tetragonal Cu₂NiAsS₄ (I4̄2m), (100) surface, 5.2 Å thick film by vdW-DF-C09 => work function φ 5.10 eV
SrHfSb2 (R-3m), (11-20) surface, 6.3 Å film by r2SCAN => work function φ 3.67 eV
rhombohedral LaFe (R3̄m), (112̄0) surface, 7.9 Å thick film by WC => work function φ 2.32 eV
tetragonal MgY₅Sc₄ (P4/mmm), (101) surface, 10.2 Å thick film by LDA => work function φ 3.32 eV
tetragonal ZrTaC₂ (P4/nmm), (100) surface, 9.6 Å thick film by r²SCAN+SOC => work function φ 3.48 eV
TiTa₂Ru₄Al, thin (110)-oriented layer, ~9 Å thick, outermost Al replaced by Ga by r2SCAN => work function φ 4.56 eV
hexagonal Au₅Cu (P6̄2m), (101̄0) surface, 17.0 Å thick film by r²SCAN-L => work function φ 4.88 eV
tetragonal CuAl₄ (I4/mmm), (110) surface, 4.0 Å thick film by PBEsol => work function φ 4.51 eV
HfPd2Au6, (100) film, about 12 Å thick (on the ordered crystal's own axes), with Hg for the outermost Au by HSEsol => work function φ 4.33 eV
BaCaZnIn (F-43m), (110) surface, 8.3 Å film by BEEF-vdW => work function φ 3.18 eV
cubic LaAuSn (F4̄3m), (110) surface, 12.2 Å thick film by r²SCAN+D3(BJ) => work function φ 3.44 eV
Ir3Rh (P63/mmc), (0001) surface, 6.6 Å film by HSEsol (remark: doubtful) => work function φ 5.74 eV